Simulation summary

Within GGA-PBEsol, YPtAl in Pnma is found to have a density of states within about 0.4 eV of the Fermi level of 0.548 states/eV per atom. Hf₂PdH₂ in I4/mmm, No. 139 was studied in r²SCAN, where its density of states within about 0.4 eV of the Fermi level equals 0.577 states/eV per atom. Within r²SCAN+SOC, Ti substituting for Sc in Ca2ScPd3As4 in P-4m2 (1 in 4) is found to have a density of states within about 0.4 eV of the Fermi level of 0.343 states/eV per atom. Within r²SCAN, In₂GaTe₂Se in I4mm, No. 107 is found to have a density of states within about 0.4 eV of the Fermi level of 0.413 states/eV per atom. Within rVV10, a vanadium-on-Ti substitution in 1T-titanium disulphide in P-3m1, No. 164 (1 of 9 replaced) is found to have a density of states within about 0.4 eV of the Fermi level of 0.332 states/eV per atom, a spin polarisation near the Fermi level of 29.94 %, a net spin moment of the cell of 1.036 μB and a largest spin moment on one atom of 0.845 μB. Within r²SCAN, a Bi-on-Fe substitution (Bi_Fe) (site 2 of 4) in Fe₁₃Ge₃ in Pm-3m, No. 221 (1 of 26 replaced) is found to have a density of states within about 0.4 eV of the Fermi level of 0.703 states/eV per atom, a spin polarisation near the Fermi level of -49.49 %, a net spin moment of the cell of 63.41 μB and a largest spin moment on one atom of 2.888 μB. Within HSE03, neutral Cu on the Rh site (Cu_Rh) (site 1 of 2) in Rh₃Cu in I4/mmm, No. 139 (32 atoms per supercell) is found to have a density of states within about 0.4 eV of the Fermi level of 0.849 states/eV per atom. Within GGA-PBEsol, CaPdAl₂Ge in Fmm2, No. 42 is found to have a density of states within about 0.4 eV of the Fermi level of 0.259 states/eV per atom, a shear modulus (Hill average) of 48.05 GPa, a Young's modulus (Hill average) of 121.7 GPa, a Poisson's ratio (Hill average) of 0.266, a longitudinal speed of sound in a polycrystal of 5.575 km/s and a transverse speed of sound in a polycrystal of 3.147 km/s. Si2CGe in Cm was studied in HSE, where its density of states within about 0.4 eV of the Fermi level equals 0.121 states/eV per atom. Within r²SCAN+SOC, a Ta-on-Ti substitution (Ta_Ti) (next to 1 Ti, 12 V and 3 Zr) in ZrTi₃V₈ in P3m1, No. 156 (1 of 9 replaced) is found to have a density of states within about 0.4 eV of the Fermi level of 1.610 states/eV per atom. A neutral Mo vacancy (14-fold site) in Mo3Si4 in I4/mmm (35-atom cell) was studied in HSE, where its density of states within about 0.4 eV of the Fermi level equals 0.214 states/eV per atom. A neutral Ga vacancy (V_Ga) in SrAuZnGa₂ in I-4m2, No. 119 (25 atoms per supercell) was studied in r²SCAN, where its density of states within about 0.4 eV of the Fermi level equals 0.424 states/eV per atom. Within HISS, TiNb3C3 in R3m is found to have a density of states within about 0.4 eV of the Fermi level of 0.402 states/eV per atom. C54 TiSi2 in Fddd was studied in r²SCAN-L, where its density of states within about 0.4 eV of the Fermi level equals 0.359 states/eV per atom. A neutral Cr vacancy (V_Cr) in Ta₄Cr₃ in P6/mmm, No. 191 (28 atoms per supercell) was studied in MS0, where its density of states within about 0.4 eV of the Fermi level equals 0.961 states/eV per atom. An Al-on-Ga substitution (Al_Ga) in Heusler Co₂MnGa (1 of 8 replaced) was studied in GGA-PBEsol, where its density of states within about 0.4 eV of the Fermi level equals 0.703 states/eV per atom, its spin polarisation near the Fermi level equals 60.43 %, its net spin moment of the cell equals 32.55 μB and its largest spin moment on one atom equals 2.671 μB. Co substituting for Sn in fluorite-type PtSn2 in Fm-3m (1 in 16) was studied in r²SCAN, where its density of states within about 0.4 eV of the Fermi level equals 0.432 states/eV per atom, its spin polarisation near the Fermi level equals -30.25 %, its net spin moment of the cell equals 2.66 μB and its largest spin moment on one atom equals 2.184 μB. TiZnIn2 in P4/mmm was studied in WC, where its density of states within about 0.4 eV of the Fermi level equals 0.403 states/eV per atom. Within HSE, MgSc2Hf in P4/mmm is found to have a density of states within about 0.4 eV of the Fermi level of 0.719 states/eV per atom. Within optB86b-vdW, a neutral O interstitial defect (Oᵢ) in Rh₃PtGa₂ in P2/m, No. 10 (24 atoms per supercell) is found to have a density of states within about 0.4 eV of the Fermi level of 0.695 states/eV per atom. A Mo-on-Nb substitution (Mo_Nb) (3-fold site) in Nb₄AlC₃ MAX phase (dopant: Mo, 4.17%) was studied in rev-vdW-DF2, where its density of states within about 0.4 eV of the Fermi level equals 0.322 states/eV per atom. Ti substituting for V (site 3 of 3) in HfV3Al2C2 in P3m1 (1 in 12) was studied in AM05, where its density of states within about 0.4 eV of the Fermi level equals 0.530 states/eV per atom. A Si-on-Cu substitution (Si_Cu) (site 2 of 2) in famatinite-type Cu₃SbSe₄ (1 of 24 replaced) was studied in SG4, where its density of states within about 0.4 eV of the Fermi level equals 0.409 states/eV per atom. Within r²SCAN, a Ga-on-Sn substitution (Ga_Sn) in La₄SnSb₂ in I-42d, No. 122 (1 of 4 replaced) is found to have a density of states within about 0.4 eV of the Fermi level of 0.850 states/eV per atom. An Y-on-Pu substitution (Y_Pu) (next to 6 B, 2 Pu and 12 Rh) in Pu₂Ir₃Rh₃B₄ in P6/mmm, No. 191 (1 of 4 replaced) was studied in GGA-PBEsol, where its density of states within about 0.4 eV of the Fermi level equals 1.026 states/eV per atom, its spin polarisation near the Fermi level equals 63.73 %, its net spin moment of the cell equals 14.5 μB and its largest spin moment on one atom equals 4.714 μB. The neutral Cu self-interstitial (Cuᵢ) in AuCuSn₂ in P1, No. 1 (24 atoms per supercell) was studied in WC, where its density of states within about 0.4 eV of the Fermi level equals 0.364 states/eV per atom. A Fe-on-Ni substitution (Fe_Ni) in YNiP in P6₃/mmc, No. 194 (1 of 12 replaced) was studied in GGA-PBEsol, where its density of states within about 0.4 eV of the Fermi level equals 0.547 states/eV per atom, its spin polarisation near the Fermi level equals -8.42 %, its net spin moment of the cell equals 0.811 μB and its largest spin moment on one atom equals 1.009 μB. Mg2Au4AgAl in R-3m was studied in GGA-PBEsol, where its density of states within about 0.4 eV of the Fermi level equals 0.260 states/eV per atom. Within r²SCAN+SOC, neutral Mo on the W site (Mo_W) in B2 WMo (32 atoms per supercell) is found to have a density of states within about 0.4 eV of the Fermi level of 0.483 states/eV per atom. A neutral Nb interstitial in Nb3C2 in R-3c (40-atom cell) was studied in r²SCAN+SOC, where its density of states within about 0.4 eV of the Fermi level equals 0.402 states/eV per atom. Within LAK, D024 TiPd₃ (remark: doubtful: the average over energy may be far from the value at the Fermi level itself, and can even change the other way) is found to have a density of states within about 0.4 eV of the Fermi level of 0.483 states/eV per atom. Within v2-sregTM, a neutral Y-on-Ru antisite in YRu2Ga2C in P4/mmm (24-atom cell) is found to have a density of states within about 0.4 eV of the Fermi level of 0.470 states/eV per atom.